Computed values

We ran a mean-field microkinetic model on rev-vdW-DF2 (worse than guessing on published processes) on thermal (plasma-free) ALD of Ru on Ru(0001), RuO4 + SiH4 chemistry (doses: 10 Pa for 2 s then 100 Pa for 10 s, with 5 s purges) (remark: this model missed its lab check; no growth of Ru, with solid SiO2 favoured; that may be false, as this functional puts deposition too far uphill) and found that its net per-cycle Ru growth at 100 °C is 0.00 atoms/nm², its net per-cycle Ru growth at 200 °C is 0.00 atoms/nm², its net per-cycle Ru growth at 300 °C is 0.00 atoms/nm² and its net per-cycle Ru growth at 400 °C is 0.00 atoms/nm².